First-principles data

## Pd4Au3Al (space group C2/m)
r2SCAN results
theoretical density: 13.79 g/cc
energy relative to competing phases: 39 meV atom⁻¹
cohesive energy of the solid: 4.12 eV/atom
total density of states (TDOS) at E<sub>F</sub>: 0.36 per eV per atom

## La<sub>4</sub>Sb<sub>3</sub>S (01-18) (space group R-3m)
r2SCAN results
H adsorption energy (r2SCAN): -0.23 eV
NH<sub>2</sub> adsorption energy (r2SCAN): -1.16 eV
r²SCAN adsorption energy difference ΔE_H − ΔE_NH<sub>2</sub>: 0.93 eV

## FeAu (space group P4/mmm)
r2SCAN results
theoretical density: 13.93 g/cc
energy relative to competing phases: 111 meV atom⁻¹
cohesive energy of the solid: 3.93 eV/atom
total density of states (TDOS) at E<sub>F</sub>: 0.53 per eV per atom

## Bi<sub>2</sub>Se (space group P-3m1)
rev-vdW-DF2 results
theoretical density: 8.65 g/cc
energy relative to competing phases: 4 meV atom⁻¹
total density of states (TDOS) at E<sub>F</sub>: 0.08 per eV per atom

## Y<sub>3</sub>IrO<sub>6</sub> (space group R-3)
G0W0 with spin-orbit coupling results
calculated band-gap energy: 3.85 eV

## SmSb3Se6 (space group P21/m, #11)
the study of doping limits (r2SCAN+rVV10, against HSE06's band edges) results
p-type dopability limit above the valence band edge: 0.08 eV
n-type doping limit below the conduction band minimum: 0.68 eV

## RaTiO<sub>3</sub> (space group R3m)
HSE06 results
calculated direct gap E<sub>g</sub>^dir: 4.91 eV
calculated fundamental gap including spin–orbit effects: 4.53 eV
theoretical density: 7.74 g/cc
energy relative to competing phases: 11 meV atom⁻¹

## α-CuGaO<sub>2</sub>
a search for surface states (r2SCAN+rVV10) results
calculated band gap narrowing due to unoccupied surface states: 0.04 eV
calculated band gap narrowing due to occupied surface states: 0.16 eV
calculated combined extension of occupied and unoccupied surface states into the gap: 0.19 eV

## FePd<sub>4</sub> (121) (space group I4/m)
RPBE results
remark: on (121), next to Fe and Pd
DFT-RPBE N<sub>2</sub> dissociation barrier starting from the gas-phase molecule: 2.72 eV
final-state energy E<sub>FS</sub> for N<sub>2</sub> dissociation (adjacent fragments, RPBE): 1.60 eV
transition-state energy E<sub>TS</sub> for dissociative adsorption of N<sub>2</sub> with the RPBE functional: 2.72 eV

## PrMg2Ni8Pd (space group R-3m), (10-11) surface
r2SCAN results
γ<sub>surf</sub>: 1.78 J m⁻²

## LaPdBi<sub>2</sub> (101) (space group P4/nmm)
r2SCAN+rVV10 results
work function Φ: 4.30 eV

## TiTa<sub>2</sub>AlC<sub>2</sub> (10-11) (space group P6<sub>3</sub>/mmc)
r2SCAN results
γ<sub>surf</sub>: 2.48 J m⁻²

## sillenite-type Bi<sub>12</sub>GeO<sub>20</sub>
DD-r2SCANH with spin-orbit coupling results
offset of the lowest direct gap above the band gap computed with DD-r²SCANH: 0.27 eV

## MgCd<sub>3</sub>S<sub>4</sub> (space group P-43m)
r2SCAN+rVV10 results
theoretical density: 4.17 g/cc
energy relative to competing phases: 17 meV atom⁻¹
cohesive energy of the solid: 3.26 eV/atom

## Zr<sub>2</sub>ZnIn<sub>3</sub> (space group Cmmm)
r2SCAN results
G-modulus: 56 GPa
E: 141 GPa

## ThRh<sub>2</sub>In<sub>2</sub> (space group P4/nmm)
r2SCAN results
theoretical density: 10.34 g/cc
energy relative to competing phases: 178 meV atom⁻¹
cohesive energy of the solid: 4.88 eV/atom
total density of states (TDOS) at E<sub>F</sub>: 0.78 per eV per atom